Computed values

r2SCAN+rVV10 run on CsBe3SeI5 (C2221) finished: magnetization M = 0.00 μ_B/atom
r2SCAN with spin-orbit coupling in second variation run on MnIrP (Pnma) finished: r2SCAN m_orb at the site with the largest local moment = 0.022 Bohr magnetons
DFT-r2SCAN run on CuCdOCl (R3m) finished: calculated energy gap = 1.18 eV
DFT-HSE06 run on K2Se (potassium selenide) (Pnma) finished: calculated lowest direct bandgap = 2.96 eV
r2SCAN+U+rVV10 run on Co2(TeO3)Cl2 (P21/m) finished: ΔE_f = -1.18 eV atom⁻¹
DFT-r2SCAN run on Gd4O5F2 (R-3m) finished: largest atom-resolved magnetic moment = 6.85 Bohr magnetons, μ_0M_s = 0.00 T, magnetic energy difference ΔE = E_other − E_FM (lowest-energy other order) = -3 meV per magnetic atom
DFT-PBE run on ScTaCrB6 (Pmma) finished: mass per unit volume = 6.96 g/cm³, signed distance to the hull of all other phases (positive above) = -23 meV/atom, cohesive energy = 6.70 eV atom⁻¹, total density of states (TDOS) at E_F = 0.23 per eV per atom
DFT-r2SCAN run on EuYIF4 (P4/nmm) finished: average volume per atom = 20.2 Å³/atom